| compound | case | theory | remark | result |
|---|---|---|---|---|
| diamond(100)-(2×1), with one H on each dimer atom, after replacing 7.9 H per nm² by Br | reaction H(surface) + HBr(g) → Br(surface) + H2(g), 1.01 nm² cell | r2SCAN+rVV10 | this method missed its lab check on metals | mean energy of reaction for building up this coverage from zero 0.78 eV; mean energy of reaction for raising the coverage from 4.0 per nm² to this value 1.01 eV |
| reconstructed hydroxylated tetragonal SrTiO3(001) with SrO termination, μ2-OH bridging two Sr plus lattice OH, after substitution of 6.6 OH/nm² by Cl | reaction OH(surface) + 1/2 Cl2(g) → Cl(surface) + 1/2 O2(g) + 1/2 H2(g), A = 1.21 nm² per surface cell | RPBE//r2SCAN+rVV10 | not checked against measurements; a rebuilt layer, which a real surface needn't reach | mean energy of reaction for building up this coverage from zero 0.68 eV |
| HCl-adsorbed rutile GeO2(110) (surface density 2.8 HCl nm⁻², no preadsorbed species) | reaction HCl(g) → HCl(surface, split or whole), A = 1.07 nm² per surface cell | HSE06//r2SCAN+rVV10 | not checked against measurements; sensitive to the slab's thickness | mean energy of reaction for building up this coverage from zero -1.46 eV; mean energy of reaction for raising the coverage from 1.9 per nm² to this value -1.36 eV |
| hydroxylated monoclinic ZrO2(001), with 7.5 bridging OH per nm², after replacing 1.9 OH per nm² by Cl | reaction OH(surface) + HCl(g) → Cl(surface) + H2O(g), A = 1.07 nm² per surface cell | r2SCAN+rVV10 | not checked against measurements | mean energy of reaction for building up this coverage from zero 0.00 eV; mean energy of reaction for raising the coverage from 0.9 per nm² to this value 0.00 eV |
| H-capped Ge(100)-(2×1) dimer surface, one H per dimer atom, after Br substitution of 4.7 H per square nanometre | reaction H(surface) + HBr(g) → Br(surface) + H2(g), A = 1.28 nm² per surface cell | r2SCAN+rVV10 | this method missed its lab check on metals | mean energy of reaction for building up this coverage from zero -0.83 eV; mean energy of reaction for raising the coverage from 3.1 per nm² to this value -0.76 eV |
| ZrN(100), starting from the clean surface, with 7.2 N per nm² each exchanged for 2 O | reaction N(surface) + 2 H2O(g) → 2 O(surface) + NH3(g) + 1/2 H2(g), A = 0.84 nm² per surface cell | RPBE//r2SCAN+rVV10 | not checked against measurements; a rebuilt layer, which a real surface needn't reach | mean energy of reaction for building up this coverage from zero -2.50 eV; mean energy of reaction for raising the coverage from 4.8 per nm² to this value -3.51 eV |
| initially bare Rh(100), after adsorbing 13.9 I per nm² | reaction 1/2 I2(g) → I(surface), 1.15 nm² cell | r2SCAN+rVV10 | this method missed its lab check; a rebuilt layer, which a real surface needn't reach; its electronic state is in doubt; r2SCAN+rVV10's magnetism here may be an artefact | mean energy of reaction for building up this coverage from zero -1.45 eV; mean energy of reaction for raising the coverage from 10.5 per nm² to this value -0.38 eV |
| SiO2(0001) (α-quartz, initially bare, Si-O-Si terminated) after O → 2 Cl substitution at 3.5 sites/nm² | reaction O(surface) + 2 HCl(g) → 2 Cl(surface) + H2O(g), A = 1.44 nm² per surface cell | r2SCAN+rVV10 | not checked against measurements; a rebuilt layer, which a real surface needn't reach | mean energy of reaction for building up this coverage from zero -0.47 eV; mean energy of reaction for raising the coverage from 2.8 per nm² to this value -0.68 eV |